DFT results

Q: What does r2SCAN+rVV10 give for Ba3ZrNb2O9 (space group P4/mmm) (remark: doubtful: it includes the strain energy of another functional's geometry)?
A: The enthalpy of formation is -3.33 eV per atom.

Q: What does MACE-MPA-0 (machine-learned potential) give for hafnium germanate (space group Pc)?
A: The enthalpy of formation is -2.72 eV per atom.

Q: What does PET-OMat-S (machine-learned potential) give for PbMgSSe (space group P4/mmm)?
A: The enthalpy of formation is -0.76 eV per atom.

Task: estimate the SevenNet-0+D3(BJ) (machine-learned potential) result for Cd2Mn2SeTe3 (space group Cm).
Answer: enthalpy of formation -0.27 eV per atom

Task: estimate the DFT-r2SCAN result for WTiO4 (space group Cmmm) (remark: doubtful: it includes the strain energy of another functional's geometry).
Answer: enthalpy of formation -2.62 eV per atom

Q: What does AM05 give for Zr3Se (space group P6_322) (remark: doubtful: it includes the strain energy of another functional's geometry)?
A: The enthalpy of formation is -0.44 eV per atom.

Q: What does DFT-r2SCAN give for TaNbN2 (space group P4/mmm)?
A: The enthalpy of formation is -1.06 eV per atom.

Task: estimate the MACE-MPA-0 (machine-learned potential) result for Cu3In2GaO6 (space group C2/m).
Answer: enthalpy of formation -1.32 eV per atom

Q: What does DFT-PBEsol give for BaSrMg4 (space group P63mc)?
A: The enthalpy of formation is -0.10 eV per atom.

Task: estimate the DFT-PBE result for TaSbO5 (space group I4mm).
Answer: enthalpy of formation -1.75 eV per atom

Q: What does DFT-PBE give for Mg3S2Se (space group P3m1)?
A: The enthalpy of formation is -1.37 eV per atom.

Task: estimate the DFT-r2SCAN result for RhAl2 (space group Fm-3m).
Answer: enthalpy of formation -0.73 eV per atom